Task: estimate the transition-state theory on r2SCAN+rVV10 result for the reaction [C6H5S]* + Ru(EtCp)2 → EtCp* + [C6H5S]Ru(EtCp) (Ru(EtCp)2 = bis(ethylcyclopentadienyl)ruthenium) at a full inhibitor layer of benzenethiol (bound by PhSH → C6H5S* + ½ H2; 5.4 per nm²), less one molecule per cell, on bare Cu(111) surface (1.48 nm² slab cell, gas phase at 10 Pa) (remark: not checked against measurements; a higher saddle may lie on the way; an inhibitor lifts off the surface, over an unknown barrier; from a constrained structure, not a true saddle; with estimated vibrations).
Answer: log10(ν / s⁻¹) of the reaction out of the adsorbed state at 250 °C 13.9 and decadic logarithm of the rate coefficient in s⁻¹ for reaction out of the adsorbed state at 250 °C -16.2

Task: estimate the transition-state theory on r2SCAN+rVV10 result for the reaction [C5H7O2]* + Hf(NEtMe)4 → NEtMe* + [C5H7O2]Hf(NEtMe)3* (Hf(NEtMe)4 = tetrakis(ethylmethylamido)hafnium) at a full inhibitor layer of acetylacetone (enol) (bound by Hacac + OH* → C5H7O2* + H2O; 3.3 per nm²), less one molecule per cell, on a-HfO2 with a surface OH coverage of 6.7 per nm² (1.19 nm² slab cell, gas phase at 10 Pa) (remark: not checked against measurements; crowded by its periodic images; from a constrained structure, not a true saddle; one patch of a glass that a learned potential made; with estimated vibrations).
Answer: log10(ν / s⁻¹) of the reaction out of the adsorbed state at 250 °C 8.0 and decadic logarithm of the rate coefficient in s⁻¹ for reaction out of the adsorbed state at 250 °C -14.0

Task: estimate the transition-state theory on r2SCAN+rVV10 result for the reaction Ru(PhEt)(Et-chd) → Ru(PhEt)* + Et-chd* (Ru(PhEt)(Et-chd) = (1-ethyl-1,4-cyclohexadiene)(ethylbenzene)ruthenium) at a full inhibitor layer of aniline (bound by aniline → C6H6N* + ½ H2; 1.9 per nm²) on bare Ru(0001) surface (1.57 nm² slab cell, gas phase at 10 Pa) (remark: not checked against measurements; an unconfirmed saddle; the inhibitors move aside, over an unknown barrier; with estimated vibrations).
Answer: log10(ν / s⁻¹) of the reaction out of the adsorbed state at 250 °C 15.0 and decadic logarithm of the rate coefficient in s⁻¹ for reaction out of the adsorbed state at 250 °C -6.7

Q: What does transition-state theory on r2SCAN+rVV10 give for the reaction [C4H9S]* + Mo(NtBu)2(NMe2)2 → NMe2* + [C4H9S]Mo(NtBu)2(NMe2) (Mo(NtBu)2(NMe2)2 = bis(tert-butylimido)bis(dimethylamido)molybdenum) at a full inhibitor layer of butanethiol (bound by BuSH → C4H9S* + ½ H2; 5.9 per nm²) on bare Mo(110) surface (1.54 nm² slab cell, gas phase at 10 Pa) (remark: not checked against measurements; a surface atom is drawn up, over an unknown barrier; an inhibitor lifts off the surface, over an unknown barrier; from a constrained structure, not a true saddle; with estimated vibrations)?
A: The log10(ν / s⁻¹) of the reaction out of the adsorbed state at 250 °C is 9.5 and the decadic logarithm of the rate coefficient in s⁻¹ for reaction out of the adsorbed state at 250 °C is -70.6.

Q: What does transition-state theory on r2SCAN+rVV10 give for the reaction RuCp2 → Ru(C5H5)* + C5H5* (with further changes of bonds, opening one of the surface's Si-Si bonds; RuCp2 = bis(cyclopentadienyl)ruthenium) on Si(100) (2×1) reconstructed surface with every dimer atom capped by one H (1.18 nm² slab cell, gas phase at 10 Pa) (remark: this method missed its lab check on sticking probabilities; a higher saddle may lie on the way; other bonds change too; the saddle covers only part of the step; with estimated vibrations)?
A: The log10(ν / s⁻¹) of the reaction out of the adsorbed state at 250 °C is 12.9 and the decadic logarithm of the rate coefficient in s⁻¹ for reaction out of the adsorbed state at 250 °C is -11.1.

Q: What does transition-state theory on r2SCAN+rVV10 give for the reaction [CH3O3S]* + HfCp(NMe2)3 → NMe2* + [CH3O3S]Hf(C5H5)(NMe2)2 (HfCp(NMe2)3 = (cyclopentadienyl)tris(dimethylamido)hafnium) at a full inhibitor layer of methanesulfonic acid (bound by MeSO3H + OH* → CH3SO3* + H2O; 3.4 per nm²), less one molecule per cell, on a-SiO2 with a surface OH coverage of 4.1 per nm² (1.45 nm² slab cell, gas phase at 10 Pa) (remark: not checked against measurements; one patch of a glass that a learned potential made; the slab has a lower form; with estimated vibrations)?
A: The log10(ν / s⁻¹) of the reaction out of the adsorbed state at 250 °C is 8.7 and the decadic logarithm of the rate coefficient in s⁻¹ for reaction out of the adsorbed state at 250 °C is 1.5.

Q: What does transition-state theory on r2SCAN+rVV10 give for the reaction HfCl4 → HfCl3* + Cl* at a full inhibitor layer of acetylacetone (enol) (bound by Hacac → C5H7O2* + ½ H2; 2.7 per nm²) on bare Co(0001) surface (1.47 nm² slab cell, gas phase at 10 Pa) (remark: not checked against measurements; from a constrained structure, not a true saddle; the inhibitors move aside, over an unknown barrier; the top may be a constrained point on the way into the layer; with estimated vibrations)?
A: The log10(ν / s⁻¹) of the reaction out of the adsorbed state at 250 °C is 12.1 and the decadic logarithm of the rate coefficient in s⁻¹ for reaction out of the adsorbed state at 250 °C is 12.1.

Task: estimate the transition-state theory on r2SCAN+rVV10 result for the reaction O-[C4H12NSi]* + Mo(NtBu)2(NMe2)2 → O-Mo(NtBu)2(NMe2)* + [C4H12NSi]NMe2 (Mo(NtBu)2(NMe2)2 = bis(tert-butylimido)bis(dimethylamido)molybdenum) at a full inhibitor layer of bis(dimethylamino)dimethylsilane (bound by SiMe2(NMe2)2 + H* → SiC4H12N* + C2H7N; 1.8 per nm²), less one molecule per cell, on amorphous Al2O3 with 7.2 OH per nm² (1.11 nm² cell, gas at 10 Pa) (remark: not checked against measurements; an unconfirmed saddle; crowded by its periodic images; one patch of a glass that a learned potential made; other bonds change too; the slab has a lower form; with estimated vibrations).
Answer: log10(ν / s⁻¹) of the reaction out of the adsorbed state at 250 °C 8.1 and decadic logarithm of the rate coefficient in s⁻¹ for reaction out of the adsorbed state at 250 °C -7.1

Q: What does transition-state theory on r2SCAN+rVV10 give for the reaction [C5H14NSi]* + Ta(NtBu)(NMe2)3 → NMe2* + [C5H14NSi]Ta(NtBu)(NMe2)2* (Ta(NtBu)(NMe2)3 = (tert-butylimido)tris(dimethylamido)tantalum) at a full inhibitor layer of (dimethylamino)trimethylsilane (bound by SiMe3(NMe2) → SiC5H14N* + ½ H2; 2.0 per nm²) on bare W(110) surface (1.48 nm² slab cell, gas phase at 10 Pa) (remark: not checked against measurements; from a constrained structure, not a true saddle; with estimated vibrations)?
A: The log10(ν / s⁻¹) of the reaction out of the adsorbed state at 250 °C is 9.1 and the decadic logarithm of the rate coefficient in s⁻¹ for reaction out of the adsorbed state at 250 °C is -15.7.

Q: What does transition-state theory on r2SCAN+rVV10 give for the reaction N-H* + Ru(cymene)(chd) → N-Ru(chd)(cymene·H)* (Ru(cymene)(chd) = (1,3-cyclohexadiene)(p-cymene)ruthenium) on amorphous Si3N4 surface with 4.3 NH2 nm⁻² and 4.3 NH nm⁻² (1.16 nm² slab cell, gas phase at 10 Pa) (remark: this method missed its lab check on sticking probabilities; a lower path may exist; crowded by its periodic images; its edge-sharing tetrahedra may be unusually reactive; one patch of a glass that a learned potential made; the saddle may be that of another motion; the slab has a lower form; with estimated vibrations)?
A: The log10(ν / s⁻¹) of the reaction out of the adsorbed state at 250 °C is 13.6 and the decadic logarithm of the rate coefficient in s⁻¹ for reaction out of the adsorbed state at 250 °C is -2.8.

Task: estimate the transition-state theory on r2SCAN+rVV10 result for the reaction Hf(NMe2)4 → C8H23HfN4* + H* (by C-H scission, with the H going to the surface's N; Hf(NMe2)4 = tetrakis(dimethylamido)hafnium) on TiN (100), bare (1.16 nm² slab cell, gas phase at 10 Pa) (remark: this method missed its lab check on sticking probabilities; crowded by its periodic images; with estimated vibrations).
Answer: log10(ν / s⁻¹) of the reaction out of the adsorbed state at 250 °C 12.3 and decadic logarithm of the rate coefficient in s⁻¹ for reaction out of the adsorbed state at 250 °C 1.1

Task: estimate the transition-state theory on r2SCAN+rVV10 result for the reaction [C4H9S]* + HfCl4 → Cl* + [C4H9S]HfCl3* at a full inhibitor layer of butanethiol (bound by BuSH + OH* → C4H9S* + H2O; 3.1 per nm²), less one molecule per cell, on a-Ta2O5 with a surface OH coverage of 4.7 per nm² (1.27 nm² slab cell, gas phase at 10 Pa) (remark: not checked against measurements; an unconfirmed saddle; one patch of a glass that a learned potential made; the slab has a lower form; with estimated vibrations).
Answer: log10(ν / s⁻¹) of the reaction out of the adsorbed state at 250 °C 13.1 and decadic logarithm of the rate coefficient in s⁻¹ for reaction out of the adsorbed state at 250 °C 4.8

Task: estimate the transition-state theory on r2SCAN+rVV10 result for the reaction MoCp2H2 → MoH(C5H5)2* + H* (MoCp2H2 = bis(cyclopentadienyl)dihydridomolybdenum) on hydroxylated monoclinic ZrO2(-111) with 4.5 bridging OH nm⁻² (1.33 nm² slab cell, gas phase at 10 Pa) (remark: this method missed its lab check on sticking probabilities; includes a rearrangement of the surface; with estimated vibrations).
Answer: log10(ν / s⁻¹) of the reaction out of the adsorbed state at 250 °C 12.6 and decadic logarithm of the rate coefficient in s⁻¹ for reaction out of the adsorbed state at 250 °C -9.8

Task: estimate the transition-state theory on r2SCAN+rVV10 result for the reaction Hf(MeCp)2Me(OMe) → Hf(MeCp)2(OMe)* + Me* (Hf(MeCp)2Me(OMe) = methoxo(methyl)bis(methylcyclopentadienyl)hafnium) on a-TiO2 with a surface OH coverage of 4.1 per nm² (1.46 nm² slab cell, gas phase at 10 Pa) (remark: this method missed its lab check on sticking probabilities; a lower path may exist; one patch of a glass that a learned potential made; the saddle covers only part of the step; with estimated vibrations).
Answer: log10(ν / s⁻¹) of the reaction out of the adsorbed state at 250 °C 13.0 and decadic logarithm of the rate coefficient in s⁻¹ for reaction out of the adsorbed state at 250 °C 3.9

Q: What does transition-state theory on r2SCAN+rVV10 give for the reaction Ru(EtCp)2 → C14H17Ru* + H* (by C-H scission; Ru(EtCp)2 = bis(ethylcyclopentadienyl)ruthenium) on a-WO3 with 4.1 OH/nm² (W native oxide model) (1.46 nm² slab cell, gas phase at 10 Pa) (remark: this method missed its lab check on sticking probabilities; a higher saddle may lie on the way; an unconfirmed saddle; an upper limit; one patch of a glass that a learned potential made; with estimated vibrations)?
A: The log10(ν / s⁻¹) of the reaction out of the adsorbed state at 250 °C is 12.8 and the decadic logarithm of the rate coefficient in s⁻¹ for reaction out of the adsorbed state at 250 °C is -2.9.